1. AgZn7Ta16O48 (space group C2/m): Slack's formula on r2SCAN's elastic constants lattice thermal conductivity at 300 K by Slack's formula 2.2 W/(m K)